Computed values

When intermetallic Nb10AgAu in C2/m, No. 12 is calculated with r²SCAN, the DOS within ~0.4 eV of EF is 0.906 states/eV per atom and the E_mix (ref. Nb5Ag and Nb5Au, both Cmmm) is -3.192 meV/atom.

When Ge1 Ni2 Sb1 Zr2 in I-42d, No. 122 is calculated with r2SCAN+rVV10, the DOS within ~0.4 eV of EF is 0.380 states/eV per atom.

When Sb incorporated on the S sublattice (site 6 of 8) in Ta2WVS8 (tantalum tungsten vanadium sulfide) in P3m1, No. 156 (1 of 24 replaced) is calculated with r2SCAN+D3(BJ) (remark: doubtful), the DOS within ~0.4 eV of EF is 0.429 states/eV per atom, the spin polarization near the Fermi level is -19.28 % and the cell spin magnetic moment is 7.289 Bohr magnetons.

When TiTa5Ge3 (titanium tantalum germanide) in R3, No. 146 is calculated with HSE06, the DOS within ~0.4 eV of EF is 0.370 states/eV per atom.

When Hf incorporated on the Zr sublattice (9-fold site) in Zr2Ni2Si3 (zirconium nickel silicide) in P21/m, No. 11 (1 of 8 replaced) is calculated with PBEsol, the DOS within ~0.4 eV of EF is 0.459 states/eV per atom.

When Heusler LiRhGa2 is calculated with r²SCAN, the DOS within ~0.4 eV of EF is 0.340 states/eV per atom.

We ran r2SCAN+D3(BJ) on TiNb2Ga4 in I4/mmm and found that its DOS within ~0.4 eV of EF is 0.369 states/eV per atom.

We ran v2-sregTM on a neutral vacant Si site (site 6 of 7) in Ge1 Si15 in R3, No. 146 (32-site supercell) and found that its DOS within ~0.4 eV of EF is 0.178 states/eV per atom.

When neutral Ir on the Ti site in intermetallic Ti2IrAl3 in P63/mmc, No. 194 (36-site supercell) is calculated with r2SCAN+D3(BJ)-ATM, the DOS within ~0.4 eV of EF is 0.667 states/eV per atom, the spin polarization near the Fermi level is 9.64 %, the cell spin magnetic moment is 5.715 Bohr magnetons and the largest on-site spin moment is 0.743 Bohr magnetons.

We ran r2SCAN+SOC on intermetallic LaScCu4 in P6/mmm, No. 191 and found that its DOS within ~0.4 eV of EF is 0.658 states/eV per atom.

We ran HSE06 on a neutral vacant Bi site in Bi2 Hf6 Si1 in P31m, No. 157 (27-site supercell) and found that its DOS within ~0.4 eV of EF is 0.418 states/eV per atom.

When a neutral vacant Ir site in intermetallic IrIn5 in I4/mcm, No. 140 (24-site supercell) is calculated with PBEsol, the DOS within ~0.4 eV of EF is 0.379 states/eV per atom.